Calculated properties

NbNi3 in P63/mmc
functional: DFT-r2SCAN
N(E) within ~0.2 eV of E_F: 0.530 states/eV per atom

hexagonal copper germanide (Cu3Ge) in P63/mmc
functional: AM05
N(E) within ~0.2 eV of E_F: 0.261 states/eV per atom

monoclinic CuRuBr6 in C2/m
functional: DFT-HSE06
maximum local spin moment: 1.485 μ_B

tetragonal FeCo5Al4 in P4/mmm, under 20 GPa pressure
functional: PBEsol+SOC
magnetic moment: 0.48 μB/atom

C6H11NO2 in Pna21, at 6 GPa
functional: rVV10
average electron effective mass: 1.93 m_e

trigonal W2TiMoS8 in P3m1, under biaxial strain of -0.8% in the (0001) plane
functional: BEEF-vdW
mean atomic volume: 19.5 A^3/atom

rhombohedral Cu3Ni3C2 in R32
functional: PET-OMat-S (machine-learned potential)
heat of formation: 0.28 eV per atom

monoclinic In4SeS4 in C2/m
functional: PET-MAD-S 1.6 (machine-learned potential)
Voigt–Reuss–Hill shear modulus: 26.68 GPa
VRH Young's modulus: 68.39 GPa
Poisson's ratio (Voigt–Reuss–Hill average): 0.282
aggregate compressional wave velocity V_P: 4.093 km/s
aggregate shear-wave velocity V_S: 2.257 km/s
Debye temperature derived from elastic moduli: 261.5 K